First-principles data

DFT (r2SCAN) run on BaBS3 [P1] finished: net spin moment = 0.0 Bohr magnetons per atom
DFT (r2SCAN) run on Ca3GaGe3 [Imm2] finished: net spin moment = 0.0 Bohr magnetons per atom
DFT (r2SCAN) run on Hf2Nb2C3 [C2/m], (31-1) surface finished: DFT-r2SCAN CO adsorption energy = -2.71 eV
DFT-PBEsol run on Sc₂RuAl₃ [P6₃/mmc], (10-10) surface plane finished: surface energy per unit area = 1.5 J m-2
r²SCAN+rVV10 run on Sr₂(O₂)F₂ [C2/m], (001) surface plane finished: valence band maximum below the vacuum level = 4.9 eV
DFT (r2SCAN) run on rock-salt NbC [Fm-3m] finished: minimum over directions of the r2SCAN phonon-limited resistivity ρ at 300 K = 23.32 uOhm cm, ρ_max/ρ_min over crystal directions in r2SCAN = 1.00, phonon-limited resistivity at 77 K from the Ziman formula (r2SCAN) = 3.00 uOhm cm, phonon-limited (1/ρ)(dρ/dT) at T = 300 K from r2SCAN = 0.400 % per K, Drude relaxation time at 300 K (r2SCAN) = 3.6 fs, plasma energy ħω_p (r2SCAN) = 7.66 eV
BEEF-vdW, on RPBE's structures run on Ti₂CN [P4/mmm], (001) surface plane finished: adsorption energy ΔE_H calculated with the BEEF-vdW functional = 0.02 eV, ΔE_OH* (BEEF-vdW) = -0.52 eV, ΔΔE_ads(H − OH) from DFT with BEEF-vdW = 0.54 eV
DD-r²SCANH with spin-orbit coupling run on SrCaYBiO₆ [P-1] finished: DD-r²SCANH Eg(min. direct) − Eg(fundamental) = 0.19 eV
DFT (r2SCAN) run on perovskite calcium manganate [Pnma] finished: Wulff shape elongation = 1.004, area-averaged γ of the equilibrium crystal shape (ECS) = 1.36 J m-2, E_form (5 nm NP) = -2.509 eV atom⁻¹
hybrid DFT (HSE06) run on HfGe2O6 [P42/mnm] finished: calculated minimum direct band gap = 4.46 eV, calculated Eg^SOC = 4.46 eV, volumetric mass density = 7.47 g/cc, decomposition energy ΔEd (compound minus competing phases) = 102 meV atom⁻¹
the study of doping limits (r²SCAN+rVV10, against HSE06's band edges) run on Sb2S3 [Pnma] finished: n-type Fermi-level limit below EC = 0.51 eV, lowest Fermi level attainable by p-type doping, referenced to the VBM = 0.28 eV
HSEsol run on Pb₇PdGa₁₆Te₁₆Se₁₆ [P1] finished: volumetric mass density = 6.17 g/cc, decomposition energy ΔEd (compound minus competing phases) = 59 meV atom⁻¹